First-principles data

LiAsF6·H2O (Imma), (112) surface
functional: r2SCAN+rVV10
surface energy γ: 0.30 J m-2

Th$_{3}$BaAs$_{4}$ (#194), (10-16) surface plane
functional: r2SCAN+rVV10
surface energy γ: 1.25 J m-2

Mo$_{7}$Ta (#71), (011) surface plane
functional: DFT (r2SCAN)
surface energy γ: 3.30 J m-2

InAsO$_{3}$ (#160), (21-31) surface plane
functional: DFT (r2SCAN)
surface energy γ: 0.87 J m-2

ScY$_{3}$S$_{6}$ (#11), (10-2) surface plane
functional: r2SCAN+rVV10
surface energy γ: 0.86 J m-2

ZnHg$_{2}$S$_{3}$ (#44), (130) surface plane
functional: r2SCAN+rVV10
surface energy γ: 0.47 J m-2

NiSr$_{2}$ (#12), (401) surface plane
functional: DFT (r2SCAN)
surface energy γ: 0.40 J m-2

PrCu2Sn2 (I4/mmm), (116) surface
functional: r2SCAN+rVV10
surface energy γ: 1.08 J m-2

HfMoN2 (Pnma), (011) surface
functional: DFT (r2SCAN)
surface energy γ: 2.17 J m-2

Fe$_{6}$MgGe$_{6}$ (#191), (10-10) surface plane
functional: DFT (r2SCAN)
surface energy γ: 1.29 J m-2

Nb3AuZn (P213), (201) surface
functional: DFT (r2SCAN)
surface energy γ: 2.11 J m-2

Al5As3S3 (Cm), (010) surface
functional: DFT (r2SCAN)
surface energy γ: 0.76 J m-2